Computed values

NbAlC (No. 129)
functional: PBEsol
ρ_0 × λ (∥ c): 15.64 10⁻¹⁶ Ω m²

CaAl4 (No. 139)
functional: r²SCAN
ρ_0 × λ (∥ c): 37.64 10⁻¹⁶ Ω m²

tantalum diselenide (TaSe2) (No. 194)
functional: r²SCAN
ρ_0 × λ (∥ c): 118.5 10⁻¹⁶ Ω m²

SrMgIn2Zn2 (No. 164)
functional: PBEsol
ρ_0 × λ (∥ c): 18.97 10⁻¹⁶ Ω m²

Ti2CS (No. 160), on the lattice of Hf2CS
functional: PBEsol
ρ_0 × λ (∥ c): 97.12 10⁻¹⁶ Ω m²

TaNbAu (P4/nmm), on the lattice of TaNbPd
functional: PBEsol
ρ_0 × λ (∥ c): 12.14 10⁻¹⁶ Ω m²

GaGe5 (P-3m1)
functional: r²SCAN
ρ_0 × λ (∥ c): 6.531 10⁻¹⁶ Ω m²

BaIr2P2 (No. 139), on the lattice of BaIr2As2
functional: PBEsol
ρ_0 × λ (∥ c): 15.13 10⁻¹⁶ Ω m²

MoRu3Cu2 (P4/mmm)
functional: r²SCAN
ρ_0 × λ (∥ c): 9.611 10⁻¹⁶ Ω m²

ZrRuIrSi2 (No. 119), on the lattice of ZrRuCoSi2
functional: r²SCAN
ρ_0 × λ (∥ c): 8.589 10⁻¹⁶ Ω m²

InAu2ZnAl (No. 156)
functional: r²SCAN
ρ_0 × λ (∥ c): 14.21 10⁻¹⁶ Ω m²

SrCa2Au3 (No. 123), on the lattice of SrCa2Zn3
functional: r²SCAN
ρ_0 × λ (∥ c): 12.53 10⁻¹⁶ Ω m²

Ca3Ag2Ge (No. 123)
functional: PBEsol
ρ_0 × λ (∥ c): 25.30 10⁻¹⁶ Ω m²

ZrAg2 (No. 139), on the lattice of YAg2
functional: r²SCAN
remark: doubtful
ρ_0 × λ (∥ c): 83.78 10⁻¹⁶ Ω m²

Al2AuZn3 (R-3m), on the lattice of Mg2AuZn3
functional: r²SCAN
ρ_0 × λ (∥ c): 6.668 10⁻¹⁶ Ω m²

Zn4Si (I-42m), on the lattice of Au4Si
functional: SOGGA
ρ_0 × λ (∥ c): 7.403 10⁻¹⁶ Ω m²

Pd2Cu3In (P-62m), on the lattice of Au2Cu3In
functional: PBEsol
ρ_0 × λ (∥ c): 11.20 10⁻¹⁶ Ω m²

YZn2Ge2 (P-3m1)
functional: PBEsol
ρ_0 × λ (∥ c): 12.66 10⁻¹⁶ Ω m²

Ag2LaAs2 (No. 164), on the lattice of Mg2LaAs2
functional: PBEsol
ρ_0 × λ (∥ c): 15.69 10⁻¹⁶ Ω m²

Y4Sc (I4/m), on the lattice of La4Sc
functional: r²SCAN
ρ_0 × λ (∥ c): 11.28 10⁻¹⁶ Ω m²

AlB2-type scandium diboride (No. 191)
functional: r²SCAN+D3(BJ)-ATM
ρ_0 × λ (∥ c): 11.91 10⁻¹⁶ Ω m²

Pt2Al3 (P-3m1)
functional: r²SCAN+D3(BJ)
ρ_0 × λ (∥ c): 28.80 10⁻¹⁶ Ω m²

PdSi (P4/nmm)
functional: PBEsol
ρ_0 × λ (∥ c): 11.34 10⁻¹⁶ Ω m²

ZrIr2In (No. 123)
functional: r²SCAN
ρ_0 × λ (∥ c): 6.694 10⁻¹⁶ Ω m²